## RP-phase Sr$_{2}$TiO$_{4}$ co-doped with 2 K at the Sr site and 2 Ta at the Ti site per 4 f.u., lowest arrangement found, stress-free, space group P4mm
r2SCAN+rVV10 results
remark: not checked against measurements
effective number of nearest neighbors around K: 8.5
Δr$_{max}$(K) from the ideal site: 0.18 angstrom
average Ti–ligand bond length: 1.960 angstrom
shortest bond distance involving titanium: 1.903 angstrom
effective number of nearest neighbors around Ti: 5.9
Δr$_{max}$(Ti) from the ideal site: 0.03 angstrom